compound; symmetry; theory; average DOS within approximately ±0.2 eV of the Fermi level [states/eV per atom]
Ta3NiGe2Si2; Pmm2; PBEsol; 0.384